{"formula": "α-Al2O3", "sg": "R-3c, #167", "case": "pair made of Ca substituting for Al and N substituting for O (Ca_Al–N_O), charge +1, spin 1/2, about C1 symmetry, nucleus: O with 3 Al at 1.85 to 2.13 Å, 2.18 Å from the atom with the most spin", "xc": "r2SCAN on HSE06 geometries", "remark": "this charge is never the stable one", "¹⁷O quadrupole coupling constant [MHz]": 3.44, "Voronoi spin population of the atom [electrons]": 0.253}
{"formula": "monoclinic HfO2", "case": "pair made of S substituting for O and Si substituting for Hf (S_O–Si_Hf), charge -1, spin 1/2, on the O site with 4 Hf at a mean 2.20 Å, about C1 symmetry, nucleus: O with 1 Si at 1.70 Å and 2 Hf at 2.12 to 2.13 Å, 1.7 Å from the atom with the most spin", "xc": "r2SCAN on HSE06 geometries", "remark": "this charge is never the stable one", "¹⁷O quadrupole coupling constant [MHz]": 2.27, "Voronoi spin population of the atom [electrons]": 0.047}
{"formula": "baddeleyite (ZrO2)", "case": "pair made of Hf substituting for Zr and N substituting for O (Hf_Zr–N_O), charge 0, spin 1/2, on the O site with 3 Zr at a mean 2.09 Å, about C1 symmetry, nucleus: O with 3 Zr at 2.05 to 2.15 Å, 2.83 Å from the atom with the most spin", "xc": "r2SCAN on HSE06 geometries", "remark": "this charge is never the stable one; the sign means little, as η is near 1", "¹⁷O quadrupole coupling constant [MHz]": -0.37}
{"formula": "MgO", "sg": "Fm-3m, #225", "case": "S substituting for O (S_O), charge +3, spin 1/2, about C1 symmetry, nucleus: O with 6 Mg at 2.08 to 2.17 Å, 3.35 Å from the atom with the most spin", "xc": "PBEsol on HSE06 geometries", "remark": "this charge is never the stable one; the sign means little, as η is near 1", "¹⁷O quadrupole coupling constant [MHz]": 0.86}